Formula & Symmetry & Functional & Bulk modulus K [GPa] \\
\hline
Fe3Al2Si & P-3m1 & PBEsol & 216 \\
Ta$_3$VCr$_8$ & P-4m2 & PBEsol & 257 \\
InCrO$_2$ & R-3m & HSE06 & 159 \\
Ba$_3$PtAu$_2$Sb$_3$ & R32 & HSE06 & 53 \\
Ba$_2$Y$_2$O$_5$ & Ima2 & MACE-MPA-0 (machine-learned potential) & 84 \\
Au$_2$ZnSiS$_2$Se$_2$ & C2 & MACE-MPA-0 (machine-learned potential) & 45 \\
ZrHfNi$_2$Ge$_4$ & P4mm & MACE-MPA-0 (machine-learned potential) & 120 \\
TiNb$_4$AlC$_2$ & P-6m2 & MACE-MPA-0 (machine-learned potential) & 179 \\
Hf$_3$TaPd$_2$ & P4mm & PBEsol & 157 \\
AgCuHgSnS4 & I-4 & PBEsol & 68 \\
Zn4SSe2Te & P-4m2 & PBEsol & 64 \\
ScPd$_2$In$_2$ & P-3m1 & PET-OMAD-S (machine-learned potential) & 103 \\